DFT results

Task: estimate the r2SCAN result for Zn on the Al sublattice at the Σ5 (310)[001] symmetric tilt GB of Cu3Au-type Al$_{3}$Sc (one solute per 1.06 nm² of GB, occupying the most loosely packed Al site) (remark: not checked against measurements).
Answer: energy change on moving the solute from a substitutional site in bulk Al$_{3}$Sc to the segregation site -0.09 eV